Crystal; System; Method; Remark; Lower limit of log10 of the uptake rate on Ru(0001) over that on HfO2 (150 °C); Lower limit of log10 of the uptake rate on Ru(0001) over that on HfO2 (250 °C); Upper limit of log10 of the uptake rate on Ru(0001) over that on HfO2 (150 °C); Upper limit of log10 of the uptake rate on Ru(0001) over that on HfO2 (250 °C)
pair of bare Ru(0001) and, as its reference, amorphous HfO2 with 6.7 OH/nm²; "initial uptake of tricarbonyl(trimethylenemethane)ruthenium after the inhibitor butylphosphonic acid (100 Pa; a layer with a one-molecule gap in each cell wherever it stays), precursor at 10 Pa"; transition-state theory on optB88-vdW//r2SCAN+rVV10 (no better than guessing on published processes); "r2SCAN+rVV10 missed its lab check on sticking probabilities; first steps on ideal surfaces, not a film's selectivity; one patch of a glass that a learned potential made; the limits are for a further step that takes 1 s or no time; this approach missed its lab check on selectivity; uptake on HfO2 may be too high; uptake on Ru(0001) is rough"; -17.8; -14.3; -14.5; -9.2